Simulation summary

| formula | theory | remark | threshold-voltage change (ΔV$_{TH}$) [V] | change in thickness on adding the layer [Å] | (E − E$_{crystalline}$ oxide) per cation [eV] |
|---|---|---|---|---|---|
| a-SiO$_2$/largely crystalline HfO$_2$ stack with a dipole layer of 75% Tm/25% C oxide | r²SCAN | a learned potential made the glass | -0.318 | 2.791 | 0.165 |